DFT results

Formula; Symmetry; Case; Theory; Density of states within about 0.4 eV of the Fermi energy [states/eV per atom]
Ir3CuZn4; I4/mmm; -; r2SCAN; 0.397
WMo₈; I4/mmm, No. 139; neutral interstitial O atom, calculated in a cell of 27 atoms; HSE06; 0.483